We ran PBEsol on r²SCAN geometries on Co migration by the vacancy mechanism in NbN (space group P-6m2) (on Nb's site, paired with a vacancy of Nb) and found that its magnetic moment of the cobalt atom in the minimum-energy configuration is 0.0 μB.